Simulation summary

rhombohedral InGa₄As₅ (#160) by r2SCAN (remark: doubtful: it includes the strain energy of another functional's geometry) → ΔEf -0.42 eV per atom